DFT results

When the reaction (MeCp)* → cyclo[C(CH2)CHCHCHCH]* + H* on Pt(111) is calculated with optB88-vdW//rev-vdW-DF2 (remark: not checked against measurements), the reaction energy relative to isolated adsorbed species, without coadsorbate interactions is -0.24 eV.
When the aqueous cleavage of the Si-O bond of Si(OH)3-OZr(OH)3 (a cluster model of a silicate of Zr) by HF2⁻ (3 further explicit waters, etchant at 1 mol/L, associative path) is calculated with ωB97M-V/SMD//B3LYP-D4 (remark: this method missed its lab check; the metal has fewer neighbors than in many solids, so may react far more easily than its film; the metal may hold too few waters; forms with a further bridge, which can be much lower, were left out), the ΔG‡ component at 25 °C from the electronic energy in vacuum is 65.8 kJ mol⁻¹, the continuum solvation term of the activation Gibbs energy ΔG‡ at 25 °C is -16.8 kJ mol⁻¹, the contribution of the zero-point energy change to the free energy of activation at 25 °C is -6.1 kJ mol⁻¹, the thermal enthalpy contribution to ΔG‡ at 25 °C is -2.0 kJ mol⁻¹ and the entropic contribution (−TΔS‡) to the Gibbs free energy of activation at 25 °C is 4.9 kJ mol⁻¹.
We ran PBEsol ΔSCF on r2SCAN+rVV10 geometries on a C atom (in C2H10HfN3; bonded to 3 H and N; one of 2 alike) of the adsorbed product of the step N-Hf(NH2)(NMe2)2* + NH3 → N-Hf(NH2)2(NMe2)* + HNMe2 (earlier: Hf(NMe2)4 binds at N-H and loses NMe2 as HNMe2, then NH3 replaces the grafted group's NMe2 with NH2, releasing HNMe2) on β-Si$_3$N$_4$(0001) (6.0 NH$_2$/nm², 6.0 NH/nm²) (coverage 0.67 per nm²) (remark: not checked against measurements; the product may have lower forms) and found that its ΔE$_B$(C 1s) vs. C bonded to 3 H and 1 N in Hf(NMe2)4(g) is -1.84 eV.
We ran ωB97M-V//ωB97X-D3(BJ) on the gas-phase protolysis CoCp2 + HI → CoCpI + CpH and found that its Eckart tunneling factor at the highest transition state (100 °C, quartet path) is 1, its Eckart tunneling factor at the highest transition state (200 °C, quartet path) is 1, its Eckart tunneling factor at the highest transition state (300 °C, quartet path) is 1 and its Eckart tunneling factor at the highest transition state (400 °C, quartet path) is 1.
When the formation of SiClF$_2$* and an adsorbed fluorine atom from SiClF$_3$* on silicon-terminated C49-type TiSi$_2$(021) (Miller indices for a < c < b) is calculated with r2SCAN+rVV10//rev-vdW-DF2 (remark: not checked against measurements), the reaction energy relative to isolated adsorbed species, without coadsorbate interactions is -0.56 eV.
We ran rev-vdW-DF2 on an ordered monolayer of the carboxylic acid C3H6O2 (R-COOH → RCOO* + H*, R = ethyl, H* on a surface anion) on clean monoclinic WO$_3$(001) (3.69 molecules per nm², 2 per cell) (remark: this kind of calculation missed its lab check; such changes were mostly too negative; protons moved, so the layer isn't quite the equation's product) and found that its Φ$_{coated}$ − Φ$_{uncoated}$ (step in E$_{vac}$ at zero band bending) is -2.03 eV.
When Cu$_{\mathrm{i}}$ in bixbyite diindium trioxide (in the lowest form on its migration path) is calculated with DFT-PBEsol (remark: not checked against measurements), the relaxation volume at charge +1, Fermi level at the top of the valence band is 11.7 Å3 and the relaxation volume in charge state +1 with the Fermi level at the conduction band minimum is 17.0 Å3.
We ran scalar-relativistic r2SCAN on an isolated system of one neutral scandium atom and one neutral palladium atom (lowest electronic state found, relative to the separate atoms) (remark: not checked against measurements) and found that its pair interaction energy at an interatomic distance of 0.25 Å is 9973.5 eV, its pair interaction energy at an interatomic distance of 0.3 Å is 6626.8 eV, its pair interaction energy at an interatomic distance of 0.35 Å is 4446.2 eV, its pair interaction energy at an interatomic distance of 0.4 Å is 3106.5 eV, its pair interaction energy at an interatomic distance of 0.45 Å is 2240.0 eV and its pair interaction energy at an interatomic distance of 0.5 Å is 1654.4 eV.
When a 5-layer stack of WSe2 in AbA CaC AbA BcB CbC stacking (sites lettered from the bottom, anions in capitals) is calculated with rev-vdW-DF2 (remark: not checked against measurements), the lattice parameter fixed to that of the isolated monolayer is 3.299 Å, the binding energy per pair of adjacent layers is 22.63 meV/Å², the electrostatic potential offset between vacuum plateaus (top minus bottom) is -53.4 mV and the perpendicular 2D polarization P$_⊥$ (positive from bottom to top) is -0.473 pC/m.
We ran ωB97M-V//ωB97X-D3(BJ) on the prereaction complex for gas-phase formation of RuH(NH$_2$)(CO)$_4$ from Ru(CO)$_4$ and NH$_3$ by oxidative addition (OA) (singlet) (remark: not checked against measurements) and found that its relative enthalpy at 298 K (vs. separated reactants) is -93.2 kJ mol⁻¹.
We ran PBEsol at r2SCAN's lattice on C on O's site next to Si on Zr's site in monoclinic ZrO2 (space group P21/c) (charge +4, at a 3-fold site of O, C1 symmetry, local vibrational mode: the 3rd highest of 3) (remark: its lab check passed, but had no case like this) and found that its harmonic wavenumber is 841 cm⁻¹.
We ran vdW-DF2 on the O$_3$ adsorption complex on clean Cu(100) (coverage 0.99 per nm², intact) (remark: the same calculation in r2SCAN+rVV10 missed its lab check; at best metastable, as a reacted form is lower in r2SCAN+rVV10) and found that its adsorption energy, defined as E(adsorbate/surface) − E(surface) − E(free adsorbate) is -3.11 eV.
When one cadmium atom on an unsupported, defect-free monolayer of 1H-WS$_2$ is calculated with HSE06+rVV10 on r2SCAN+rVV10 geometries (remark: not checked against measurements), the penetration barrier through the sheet from the landing site is 8.41 eV.
When an O atom (bonded to 1 In and 2 Ga; 3.02 Å from the defect) at an O vacancy (charge +2; the missing O was bonded to 2 In and 1 Ga; nearest metals In at 2.3 Å, In at 2.5 Å, Ga at 3.0 Å, In at 3.2 Å and Ga at 3.4 Å) in a-InGaZnO$_4$ is calculated with DFT-r2SCAN (remark: not checked against measurements; a learned potential made the glass; without the cell's charged background, about 0.2 eV higher per unit of positive charge; with the core hole its sign may differ), the initial-state O 1s binding energy relative to the average for oxygen in the defect-free film is 0.61 eV and the O 1s BE shift (initial state only, same atom, defective minus pristine) is 0.12 eV.
We ran r2SCAN-D4//ωB97X-D3(BJ) on the gas-phase dissociative electron attachment e⁻ + SiCl(OMe)2 → SiCl(OMe) + OCH3⁻ (remark: not checked against measurements) and found that its thermodynamic threshold (T = 0 K) is 1.55 eV.
When the gas-phase reaction La(iPrCp)3 + NH3 → La(iPrCp)2(NH2) + iPrCpH is calculated with transition-state theory on PBE0-D3(BJ) (remark: not checked against measurements; the saddle lies below the separated products; the barrier from the reactants' complex may be much higher), the base-10 logarithm of the per-molecule reaction rate in s⁻¹ at 200 °C and p(co-reactant) = 100 Pa is -7.2, the base-10 logarithm of the per-molecule reaction rate in s⁻¹ at 300 °C and p(co-reactant) = 100 Pa is -5.5 and the base-10 logarithm of the per-molecule reaction rate in s⁻¹ at 400 °C and p(co-reactant) = 100 Pa is -4.3.